Computed values

## Sn₂NbSc₃C₂ [P3m1, trigonal]
r²SCAN results
average Bader volume of Sc: 10.8 Å3
average Bader volume of Nb: 14.5 Å3
average Bader volume of Sn: 30.1 Å3
average Bader volume of C: 16.1 Å3

## tetragonal ZrF₄
r²SCAN results
average Bader volume of Zr: 9.2 Å3
average Bader volume of F: 12.6 Å3

## In₃Cu₂NiZr₂Sc [Amm2, orthorhombic]
r²SCAN results
average Bader volume of Sc: 11.8 Å3
average Bader volume of Zr: 15.9 Å3
average Bader volume of Ni: 16.0 Å3
average Bader volume of Cu: 19.5 Å3
average Bader volume of In: 21.5 Å3

## SrGaAlTe4 [P4/nbm]
r2SCAN+rVV10 results
average Bader volume of Sr: 21.3 Å3
average Bader volume of Ga: 16.4 Å3
average Bader volume of Al: 8.1 Å3
average Bader volume of Te: 45.1 Å3

## Ca11Au4Sn9 [Cmmm]
r²SCAN results
average Bader volume of Ca: 14.7 Å3
average Bader volume of Au: 31.1 Å3
average Bader volume of Sn: 38.4 Å3

## CsNa2NbO4 [I-42m]
r²SCAN results
average Bader volume of Cs: 33.2 Å3
average Bader volume of Na: 9.6 Å3
average Bader volume of Nb: 11.9 Å3
average Bader volume of O: 19.8 Å3

## BeRb₂SiO₄ [Fddd, orthorhombic]
r²SCAN results
average Bader volume of Rb: 25.7 Å3
average Bader volume of Be: 1.4 Å3
average Bader volume of Si: 2.9 Å3
average Bader volume of O: 18.2 Å3

## AsN [Cm, monoclinic]
r2SCAN+rVV10 results
average Bader volume of As: 28.0 Å3
average Bader volume of N: 18.7 Å3

## Ru₆NbZr₅ [Immm, orthorhombic]
r²SCAN results
average Bader volume of Zr: 12.9 Å3
average Bader volume of Nb: 14.1 Å3
average Bader volume of Ru: 20.9 Å3

## Zn₅MgCa₄ [P4/mmm, tetragonal]
r²SCAN results
average Bader volume of Ca: 15.3 Å3
average Bader volume of Mg: 7.9 Å3
average Bader volume of Zn: 32.1 Å3

## CsBe2AcF8 [R-3]
r²SCAN results
average Bader volume of Cs: 35.8 Å3
average Bader volume of Be: 1.3 Å3
average Bader volume of Ac: 22.6 Å3
average Bader volume of F: 16.7 Å3

## Ac₃LaCs₄S₈ [R3̄m, rhombohedral]
r2SCAN+rVV10 results
average Bader volume of Cs: 38.8 Å3
average Bader volume of La: 22.1 Å3
average Bader volume of Ac: 25.3 Å3
average Bader volume of S: 36.4 Å3

## UCu₂Sr₂S₅ [C2/m, monoclinic]
r²SCAN results
average Bader volume of Sr: 18.7 Å3
average Bader volume of Cu: 13.2 Å3
average Bader volume of U: 19.1 Å3
average Bader volume of S: 27.0 Å3

## Pd₂Ni₂Ti₂HfAs₄ [Pm, monoclinic]
r²SCAN results
average Bader volume of Hf: 13.4 Å3
average Bader volume of Ti: 10.5 Å3
average Bader volume of Ni: 13.3 Å3
average Bader volume of Pd: 17.4 Å3
average Bader volume of As: 20.3 Å3

## In₆PdMg₅ [Immm, orthorhombic]
r²SCAN results
average Bader volume of Mg: 7.6 Å3
average Bader volume of Pd: 24.9 Å3
average Bader volume of In: 32.6 Å3

## CaSr₉Ba₂ [P4/mmm, tetragonal]
r²SCAN results
average Bader volume of Ba: 52.0 Å3
average Bader volume of Sr: 56.7 Å3
average Bader volume of Ca: 79.8 Å3